Calculated properties

CsCu3O2 [P-3m1]
functional: r2SCAN + spin-orbit coupling
intrinsic S at 900 K: -128 μV/K

orthorhombic O6 Pd2 Pt1 Zn1 [Cmmm]
functional: DFT-r2SCAN
average Zn vibrational frequency ωav: 134 cm^-1
average Pd vibrational frequency ωav: 258 cm^-1
average Pt vibrational frequency ωav: 168 cm^-1
average O vibrational frequency ωav: 499 cm^-1

tetragonal TiAl3 (titanium trialuminide) [I4/mmm]
functional: DFT-r2SCAN
energy of the highest-frequency phonon mode: 51 meV

orthorhombic Na2 O2 Pt1 [Immm], hole carriers
functional: HSE06 + spin-orbit coupling
thermoelectric power at 300 K and a carrier density of 1e+18 cm⁻³: 777 μV/K
thermoelectric power at 300 K and a carrier density of 1e+19 cm⁻³: 579 μV/K
thermoelectric power at 300 K and a carrier density of 1e+20 cm⁻³: 381 μV/K
thermoelectric power at 300 K and a carrier density of 1e+21 cm⁻³: 189 μV/K

hexagonal SrSb2O6 (strontium metaantimonate) [P63/mcm], calculated at 300 K
functional: DFT-r2SCAN
phonon frequency below which 50% of the heat is carried for a grain size of 100 nm: 88 cm^-1
phonon frequency below which 90% of the heat is carried for a grain size of 100 nm: 298 cm^-1

tetragonal TlGaTe2 (thallium gallium ditelluride) [I4/mcm], calculated at 300 K
functional: r2SCAN+rVV10
median speed of heat-carrying phonons along the highest-κ direction: 1.3 km s⁻¹
median phonon scattering time for heat-carrying modes in the direction of best heat conduction: 3.1 ps

Na5ReO6 [C2/m]
functional: DFT-r2SCAN
calculated Eg^dir (with SOC): 2.64 eV

triclinic Ga1 P1 S1 Se3 [P1], calculated at 300 K
functional: r2SCAN+rVV10
phonon frequency below which 50% of the heat is carried for a grain size of 100 nm: 47 cm^-1
phonon frequency below which 90% of the heat is carried for a grain size of 100 nm: 104 cm^-1

rhombohedral Bi1 Mg2 O6 Y1 [R3]
functional: DFT-r2SCAN
remark: signs depend on the cell's orientation
piezoelectric constant d11: -2.3 pC/N
piezoelectric constant d14: 0.3 pC/N
piezoelectric constant d15: -0.7 pC/N
piezoelectric constant d22: 0.9 pC/N
piezoelectric constant d31: -0.4 pC/N
piezoelectric constant d33: -6.2 pC/N

Ba3CaSn2O6 [P-3m1]
functional: DFT-r2SCAN
calculated Eg^dir (with SOC): 2.43 eV

orthorhombic Cu2 Fe1 S4 Si1 [Pmn21]
functional: DFT-r2SCAN
remark: without LO-TO splitting
highest optical phonon frequency at Γ: 506 cm^-1

SrS3 [P-421m]
functional: r2SCAN + spin-orbit coupling
Seebeck tensor component Saa at 900 K without doping: -431 μV/K
intrinsic Seebeck coefficient along the c axis at 900 K: -506 μV/K